crystal, symmetry, system, theory, remark, result, experimental value
monoclinic HfWO4 (hafnium tungsten oxide), No. 14, +1% strain applied along the [010] axis, LDA, -, a 5.631 Å; cell length b 4.854 Å; c-axis length 5.666 Å; crystallographic density Dx 10.18 g cm⁻³; mean distance to the closest neighbouring atom 1.997 Å; min. Hf–1NN distance 2.036 Å, -
HfZrO4, Cmmm, +1% uniaxial strain along [100], GGA-PBEsol, -, "elastic strain energy 1.368 meV/atom; uniaxial stress (+ tensile, − compressive) 3.804 GPa", -
orthorhombic ordered Ga0.5Al0.5P, No. 31, under biaxial strain of -1.5% in the (001) plane, GGA-PBE, -, elastic strain energy 4.046 meV/atom; mean in-plane stress σ∥ (positive = tensile) -2.034 GPa, -
tetragonal AlO4P, No. 82, under biaxial strain of -2.25% in the (001) plane, r²SCAN, without LO-TO splitting, top zone-centre optical mode 1108 cm^-1, -
YScAlN3, I4mm, -, PET-OMAD-S (machine-learned potential), without LO-TO splitting, top zone-centre optical mode 751 cm^-1, -
orthorhombic AgSTeY, No. 25, under biaxial strain of -2% in the (001) plane, PBE0@PBE, -, calculated minimum direct energy gap 1.912 eV, -
wurtzite BeO, -, under biaxial strain of +1% in the (0001) plane, HSE06@PBE, -, calculated minimum direct energy gap 9.282 eV, "unstrained BeO (P63mc): band gap = 10.59 eV (ground-state structure, not zinc-blende)"
Pb6CdZnSe8, P2/m, +1.5% biaxial strain in the (001) plane, GFN1-xTB (tight binding), -, volume 25.8 A^3/atom, -
rhombohedral Br4Cs6O, No. 167, -, PBE0, -, calculated minimum direct energy gap 3.824 eV, -
LiAlBr4 (lithium aluminum bromide), -, 2D form, GGA-PBEsol, -, ionization potential 6.66 eV, -
orthorhombic Co7Ni intermetallic, No. 25, -, PET-OMat-S (machine-learned potential), -, softest optical mode frequency at q = 0 (negative if unstable) 135.8 cm^-1, -
tetragonal Ta5Ge3 (tantalum germanide), No. 140, under biaxial strain of +2.4% in the (001) plane, GGA-PBEsol, -, perpendicular strain ε⊥ along the (001) normal -1.960 %, -